Computed values

- doubly H-occupied O vacancy in amorphous gallium zinc oxide (Ga/Zn = 2/1), 8 electron-trapping sites sampled, Fermi level at the CBM: HSE06 (remark: a learned potential made the glass; not checked against measurements) percentage of sites with q = 0 as the lowest-energy charge state 62 %, percentage of sites with q = +2 as the lowest-energy charge state 38 %
- V_O defect in amorphous Ga-Zn oxide, Ga/Zn = 5/1, 32 electron-trapping sites sampled, Fermi level at the CBM: HISS (remark: a learned potential made the glass; not checked against measurements) percentage of sites with q = 0 as the lowest-energy charge state 100 %
- V_O defect in amorphous In-Ga oxide, In/Ga = 1/5, 32 electron-trapping sites sampled, Fermi level at the CBM: DD-PBE0 (remark: a learned potential made the glass; not checked against measurements) percentage of sites with q = 0 as the lowest-energy charge state 100 %
- O vacancy holding two H in amorphous In-Ga-Zn oxide (In:Ga:Zn = 1:3:6), 8 electron-trapping sites sampled, Fermi level at the CBM: HISS (remark: a learned potential made the glass; not checked against measurements) percentage of sites with q = 0 as the lowest-energy charge state 88 %, percentage of sites with q = +2 as the lowest-energy charge state 12 %
- V_O in a-In-Ga-Zn-O (In:Ga:Zn = 1:1:2), 32 electron-trapping sites sampled, Fermi level at the CBM: DD-PBE0 (remark: a learned potential made the glass; not checked against measurements) percentage of sites with q = 0 as the lowest-energy charge state 97 %, percentage of sites with q = +2 as the lowest-energy charge state 3 %
- V_O in a-In-Ga-Zn-O (In:Ga:Zn = 4:2:3), 23 electron-trapping sites sampled, Fermi level at the CBM: DD-PBE0 (remark: a learned potential made the glass; not checked against measurements) percentage of sites with q = 0 as the lowest-energy charge state 57 %, percentage of sites with q = +2 as the lowest-energy charge state 43 %
- doubly H-occupied O vacancy in amorphous gallium zinc oxide (Ga/Zn = 1/5), 7 electron-trapping sites sampled, Fermi level at the CBM: HISS (remark: a learned potential made the glass; not checked against measurements) percentage of sites with q = 0 as the lowest-energy charge state 71 %, percentage of sites with q = +2 as the lowest-energy charge state 29 %
- V_O defect in amorphous Ga-Zn oxide, Ga/Zn = 1/2, 28 electron-trapping sites sampled, Fermi level at the CBM: DD-PBE0 (remark: a learned potential made the glass; not checked against measurements) percentage of sites with q = 0 as the lowest-energy charge state 100 %